First-principles data

At the r2SCAN+rVV10 level, cobalt cluster (n = 4) on a monolayer WSe$_2$ support (lowest-energy 2D structure, lying flat) (remark: the flat form isn't level) shows a shortest Co-Co distance within the cluster of 2.22 Å, a shortest distance to a surface Se atom of 2.25 Å, a net Bader charge on the cluster of 0.63 e, a net Hirshfeld spin moment on the cluster of 8.0 μB and an adhesion energy against the free cluster frozen in this shape (positive if bound) of 2.58 eV. At the r2SCAN+rVV10 level, cobalt cluster (n = 6) on a monolayer MoSe$_2$ support (most stable structure that is 3D or stands on the surface) shows a shortest Co-Co distance within the cluster of 2.32 Å, a shortest distance to a surface Se atom of 2.25 Å, a net Bader charge on the cluster of 0.86 e, a net Hirshfeld spin moment on the cluster of 11.9 μB and an adhesion energy against the free cluster frozen in this shape (positive if bound) of 3.86 eV. According to r2SCAN+rVV10, 4-atom Co cluster on the TiN(111) surface terminated with a monolayer of O substituting for the next N layer (most stable structure that is 3D or stands on the surface) (remark: an idealized termination) has a shortest Co-Co distance within the cluster of 2.30 Å, a shortest distance to a surface O atom of 2.03 Å, a net Bader charge on the cluster of 2.08 e, a net Hirshfeld spin moment on the cluster of 8.6 μB and an adhesion energy against the free cluster frozen in this shape (positive if bound) of 5.10 eV. At the r2SCAN+rVV10 level, Co_2 on fully CH$_3$-terminated Si(111) (one CH$_3$ on each top Si atom) (lowest-energy 2D structure, lying flat) (remark: may include a change of the surface itself; an atom lies within the surface; the flat form isn't level) shows a shortest Co-Co distance within the cluster of 2.65 Å, a shortest distance to a surface Si atom of 2.25 Å, a net Bader charge on the cluster of -0.15 e, a net Hirshfeld spin moment on the cluster of 1.7 μB and an adhesion energy against the free cluster frozen in this shape (positive if bound) of 5.32 eV. At the r2SCAN+rVV10 level, Co6/Ta(110) (most stable structure that is 3D or stands on the surface) shows a shortest Co-Co distance within the cluster of 2.30 Å, a shortest distance to a surface Ta atom of 2.43 Å, a net Bader charge on the cluster of -2.25 e, a net Hirshfeld spin moment on the cluster of 10.4 μB and an adhesion energy against the free cluster frozen in this shape (positive if bound) of 16.27 eV. At the PBEsol level, a 4-atom Co cluster on bare cubic TaN(100), distorted (lowest flat-lying form) (remark: a soft, vacancy-free slab, unlike the real crystal; the flat form isn't level) shows a shortest Co-Co distance within the cluster of 2.22 Å, a shortest distance to a surface N atom of 1.80 Å, a net Bader charge on the cluster of -0.46 e, a net Hirshfeld spin moment on the cluster of 3.6 μB and an adhesion energy against the free cluster frozen in this shape (positive if bound) of 8.86 eV. According to r2SCAN+rVV10, Co_2/WC(0001)-W (clean surface, W-terminated) (lowest-energy 2D structure, lying flat) has a shortest Co-Co distance within the cluster of 2.80 Å, a shortest distance to a surface W atom of 2.45 Å, a net Bader charge on the cluster of -0.44 e, a net Hirshfeld spin moment on the cluster of 3.8 μB and an adhesion energy against the free cluster frozen in this shape (positive if bound) of 7.35 eV. At the PBEsol level, Co4/Ti(0001) (most stable structure that is 3D or stands on the surface) (remark: includes a change of the slab's own moment; the program warned about an electronic state; the slab's magnetism may be an artefact) shows a shortest Co-Co distance within the cluster of 2.26 Å, a shortest distance to a surface Ti atom of 2.26 Å, a net Hirshfeld spin moment on the cluster of 3.1 μB and an adhesion energy against the free cluster frozen in this shape (positive if bound) of 11.46 eV. According to RPBE, 5-atom Co cluster on the Co(0001) surface (most stable structure that is 3D or stands on the surface) has a shortest Co-Co distance within the cluster of 2.36 Å, a shortest distance to a surface Co atom of 2.31 Å, a net Bader charge on the cluster of 0.20 e, a net Hirshfeld spin moment on the cluster of 10.1 μB and an adhesion energy against the free cluster frozen in this shape (positive if bound) of 7.92 eV. At the r2SCAN+rVV10 level, Co_3 cluster on the clean m-HfO$_2$($\bar{1}$11) surface (most stable structure that is 3D or stands on the surface) (remark: the heaped form may be barely stable, or a saddle) shows a shortest Co-Co distance within the cluster of 2.20 Å, a shortest distance to a surface O atom of 1.87 Å, a net Bader charge on the cluster of 0.29 e, a net Hirshfeld spin moment on the cluster of 5.3 μB and an adhesion energy against the free cluster frozen in this shape (positive if bound) of 3.91 eV.